DD-r²SCAN run on GaN, P–As complex (P_N–As_N), minimum-energy configuration at every charge state (remark: not checked against measurements) finished: lowest eigenvalue of the elastic dipole tensor in charge state 0 (positive for lattice expansion) = 39.3 eV, second-largest principal component of the elastic dipole tensor for charge state 0 (positive if the defect expands the lattice) = 40.3 eV, P1 in the 0 charge state (elastic dipole principal values ordered P1 ≥ P2 ≥ P3, positive for dilatation of the crystal) = 42.7 eV
r²SCAN + one-dimensional multiphonon theory with HSE06 coupling run on bixbyite In2O3, Te dopant on an O site (Te_O), total magnetic moment 0 μB for q = +2 and 1 μB for q = +1 (remark: one charge is never the lowest (negative U); from an extrapolated curve; other routes probably dominate; such values missed their lab check badly, and real capture can be far faster) finished: σn(T = 300 K) for direct multiphonon capture of an electron at a defect of charge +2 = 5e-18 cm²
CCSD(T)//ωB97X-D3(BJ) run on dissociative electron attachment to gas-phase OsO3F2 yielding OsO2F2⁻ + O (remark: not checked against measurements; some of this molecule's thresholds have a large triples correction) finished: 0 K thermochemical limit for the reaction = 0.56 eV
rev-vdW-DF2 run on hydroxyl-covered α-Al2O3(1-102) with terminal OH at 4.1/nm² and bridge-bonded OH at 4.1/nm², band of the bend of OH bonded to three Al (the 4th highest in wavenumber of 4 such; 2 modes per cell) at the reacting site after the step O-H* + SiMe3(NMe2) → O-SiMe3* + HNMe2, slab model with a cell area of 1.2 nm² (remark: such values missed their lab check in r2SCAN+rVV10; the product may have lower forms) finished: harmonic band position averaged over modes with intensities as weights = 1076 cm-1
transition-state theory with Eckart tunneling on PW6B95-D3(BJ)//ωB97X-D3(BJ) run on ZrCl4 + PH3 → Zr(PH2)Cl3 + HCl (gas-phase protonolysis) (remark: the same calculation in ωB97M-V missed its lab check on rates) finished: log10 of the high-pressure-limit rate constant (cm³ molecule⁻¹ s⁻¹) at 100 °C = -32.9, log10 of the high-pressure-limit rate constant (cm³ molecule⁻¹ s⁻¹) at 200 °C = -28.5, log10 of the high-pressure-limit rate constant (cm³ molecule⁻¹ s⁻¹) at 300 °C = -25.7, log10 of the high-pressure-limit rate constant (cm³ molecule⁻¹ s⁻¹) at 400 °C = -23.6
r2SCAN meta-GGA run on amorphous In-Ga-Zn-O (In:Ga:Zn = 3:2:1), Ga atom (bonded to 4 O; 3.29 Å from the defect) at interstitial H (charge -1; as a hydroxyl; nearest metals Ga at 2.4 Å, Ga at 2.5 Å, In at 2.6 Å, In at 2.9 Å and Ga at 3.3 Å) (remark: such values missed their lab check; a learned potential made the glass; metals trap two of the electrons, and in HSE06 such forms are almost never as stable as charge +1) finished: C_Q (e²qQ/h) of ⁷¹Ga = -9.2 MHz, electric field gradient asymmetry parameter = 0.79
DD-r²SCAN run on cubic Y2O3 (Ia-3), Co dopant on an Y site (Co_Y), Y site, CN = 6 (O), d_avg = 2.28 Å, M = 3 μB (q = -1), 2 μB (q = -2), metastable at q = -1 finished: configuration-coordinate difference ΔQ between the q = -1 and q = -2 equilibrium geometries = 6.77 amu^½ Å, largest single-atom relaxation between charge states -1 and -2 = 0.81 angstrom
detailed balance with unit sticking on r²SCAN+rVV10//rev-vdW-DF2 run on HF adsorbed on Al-terminated Ni2Al3(10-11) (remark: the same calculation in rev-vdW-DF2 missed its lab check on binding energies) finished: log10 of the desorption rate constant in s⁻¹ at 200 °C = 9.8, log10 of the desorption rate constant in s⁻¹ at 300 °C = 10.6, log10 of the desorption rate constant in s⁻¹ at 400 °C = 11.1
CCSD(T)//ωB97X-D3(BJ) run on gas-phase ion-pair formation e⁻ + YCl3(NCMe) → YCl3⁻ + MeCN⁺ + e⁻, NCMe: acetonitrile (remark: not checked against measurements) finished: 0 K thermochemical limit for the reaction = 11.96 eV
HSE06 hybrid DFT run on InGaZnO4 (P2/m), N–N complex (N_O–N_O), Ga and Zn ordered in rows, charge +2, spin 1, on the O site with 2 Ga and 2 Zn at a mean 1.99 Å and the O site with 3 In and 1 Zn at a mean 2.12 Å, about C1 symmetry, nucleus: Zn with 3 O at 1.89 to 2.02 Å and 2 N at 2.01 to 2.19 Å, 2.01 Å from the atom with the most spin (remark: the ground state is unsure; the isotropic part lacks core polarization) finished: zinc-67 hyperfine interaction along the principal axis of weakest coupling = -7.38 MHz, middle ⁶⁷Zn A-tensor principal value (ordered by magnitude) = -15.1 MHz, zinc-67 hyperfine interaction along the principal axis of strongest coupling = -16.3 MHz
r²SCAN+rVV10 run on otherwise H-passivated Si(110) surface, reaction Si2H6(g) → SiH3* + SiH3* (dissociative adsorption) at two top atoms that face each other across a trough (bare Si and bare Si), 1.25 nm² simulation cell finished: bond length r(Si–Si) in the reaction product (shorter of two bonds created) = 2.34 angstrom, newly formed Si–Si bond length in the product (longer of two) = 2.35 angstrom
LAK on r²SCAN geometries run on amorphous In-Ga-Zn-O (In:Ga:Zn = 3:1:1), O atom (bonded to 3 In at 2.10 to 2.14 Å), non-defective cell, melt-quench realization 8 (remark: such values missed their lab check; a learned potential made the glass) finished: electric quadrupole coupling constant C_Q of the O-17 nucleus = 4.04 MHz
HSE06 ΔSCF on r²SCAN geometries run on sinoite (Si2N2O), C–C complex (C_N–C_N), charge +2, atom: C with 1 C at 1.42 Å and 2 Si at 1.75 to 1.86 Å, part of the defect (remark: such values missed their lab check) finished: C 1s core-level shift with respect to C_N in the -1 charge state = 5.80 eV
rev-vdW-DF2 run on Ir(CH2CHCH2)(CO)2 on Ir(100) finished: shortest Ir-Ir bond length at the adsorbate/surface interface = 2.69 angstrom, shortest interfacial C–Ir bond, adsorbate C to surface Ir = 1.98 angstrom, longest carbon-carbon bond length in the adsorbate = 1.49 angstrom, d_max(Ir-C) within the adsorbate = 2.10 angstrom, d_max(C-O) within the adsorbate = 1.18 angstrom
HSE06 hybrid DFT run on In on Si's site near the interface of pseudomorphic Si0.75Ge0.25 on Si(001), 3.4 Å into the Si0.75Ge0.25 from interface 1 (remark: one site in one model; one charge is only metastable; this method missed its lab check) finished: Fermi level position above the Si0.75Ge0.25 VBM where the stable charge state changes between 0 and -1 = -0.04 eV
HSE06 (partly with r²SCAN force constants) + T-matrix and Boltzmann transport run on cubic BAs (F-43m), Cl dopant on an As site (Cl_As), +2 charge state, excluding phonon scattering by free carriers (remark: the same calculation in r2SCAN missed its lab check on dopants that give free carriers; rough, as it's largely extrapolated to long waves; from a small supercell, whose images affect the defect strongly; rough, as an atom is too loosely held to be harmonic) finished: κ_lat(300 K) at a defect concentration of 1×10²¹ cm⁻³ = 23.1 W m-1 K-1